First-principles data

hydroxylated m-ZrO2(-111), OH_br density = 4.5 nm⁻² (br = bridging), reaction O-Zr(NMe2)3* → O-Zr(NMe2)(NMeCH2)* + HNMe2 (hydrogen transfer between ligands; following O-H* + Zr(NMe2)4 → O-Zr(NMe2)3* + HNMe2; the grafted Zr is bonded to two O of the surface), surface supercell of 1.33 nm² by transition-state theory on RPBE//r2SCAN+rVV10 (remark: not checked against measurements; the products lie above the transition state) => log10 of the rate coefficient for crossing the barrier, in s⁻¹, at 100 °C -6.5, log10 of the rate coefficient for crossing the barrier, in s⁻¹, at 200 °C -2.5, log10 of the rate coefficient for crossing the barrier, in s⁻¹, at 300 °C 0.2, log10 of the rate coefficient for crossing the barrier, in s⁻¹, at 400 °C 2.0
adsorbed Si2H6 + adsorbed Cl → adsorbed SiH3SiH2 + adsorbed HCl on Si-terminated Mo5Si3(110) by harmonic transition-state theory on optB88-vdW//rev-vdW-DF2 (remark: the same calculation in rev-vdW-DF2 missed its lab check on barriers; only an estimate, as no saddle converged; a reactant or product has no intact minimum) => lg(k_rev/s⁻¹) at 300 °C, site-normalised, unit coverages 6.5
a-InGaO (In:Ga = 1:1), O atom (bonded to 2 In and 1 Ga; 3.81 Å from the defect) at an O vacancy (charge 0; the missing O was bonded to 4 In; nearest metals In at 1.7 Å, In at 2.1 Å, In at 2.5 Å, In at 2.6 Å and Ga at 3.8 Å) by r²SCAN (remark: such values missed their lab check; a learned potential made the glass; includes a lasting rearrangement of the glass) => electric quadrupole coupling constant C_Q of the O-17 nucleus -3.84 MHz, EFG asymmetry parameter η 0.77
gaseous SnMeBr, name: bromo(methyl)tin by PBE0-D3(BJ)//ωB97X-D3(BJ) (remark: not checked against measurements) => first vertical ionization energy 8.57 eV, adiabatic ionization potential 8.32 eV, EA (vertical) 1.11 eV, EA_ad 1.28 eV, anion vertical detachment energy 1.35 eV